CaBiO3 (R3) (at 600 K) was studied in r²SCAN, where its size of cubic forces relative to harmonic forces in per cent for classical thermal motion equals 24, its 4ph percentage of the scattering rate of heat-carrying modes equals 14 and its wave-like tunneling share of κL in percent equals 28.